compound  space group  system  theory  remark  result  experiment
TlMgScI<sub>2</sub>Br<sub>4</sub>  C2  -  TASK  doubtful  effective mass of electrons 3.30 mₑ  -
K<sub>2</sub>HfCl<sub>2</sub>I<sub>4</sub>  C2/m  -  r²SCAN  -  average ε<sub>∞</sub> 3.494; mean long-wavelength refractive index 1.869  -
BeNaAgSiSe<sub>4</sub>  I-4  -0.8% uniaxial strain along [110]  r²SCAN  -  c lattice constant 9.744 Å; crystal density 4.380 g/cm³; ⟨d<sub>NN</sub>⟩ 2.367 Å; shortest Ag–neighbor distance in the first coordination shell 2.727 Å; longest Ag bond length in the first coordination shell 2.748 Å; ⟨ε<sub>⊥</sub>⟩ 0.376 %  -
BaYPd<sub>2</sub>Ga<sub>2</sub>  P-3m1  -  HSE  -  bulk modulus B 61 GPa  -
CsPbBr<sub>3</sub>  I4/mcm  -0.8% biaxial strain in the (110) plane  GGA-PBEsol  -  average ε<sub>∞</sub> 4.704; mean long-wavelength refractive index 2.169  -
InAlO<sub>3</sub>  P6<sub>3</sub>/mmc  at 3 GPa  GGA-PBEsol  -  lowest zone-center optical phonon frequency (negative if imaginary) 92.75 cm^-1  -
Ga2B2AsP3  Pm  on the lattice of Al2B2AsP3  r²SCAN  without LO-TO splitting  maximum zone-center phonon frequency (no LO-TO splitting) 690 cm^-1  -
Fr<sub>2</sub>MoAuI<sub>6</sub>  Fm-3m  -  r²SCAN  -  largest local magnetic moment (spin contribution) 2.600 μ_B  -
KNO<sub>2</sub>  Imm2  -  HSE  -  ΔH<sub>f</sub> -0.91 eV per atom  KNO2 (rhombic): formation enthalpy -88.39 kcal/mol (298 K)
AgCuZnSiSe4  I-4  -  LAK  -  calculated energy gap 1.42 eV  -
BeCd<sub>4</sub>STe<sub>4</sub>  Imm2  -  HSE  -  volume 30.2 Å3/atom  -
Pb<sub>3</sub>S<sub>2</sub>Se  I4/mmm  at 2 GPa  HSE  -  volume strain ε<sub>V</sub> -3.352 %  -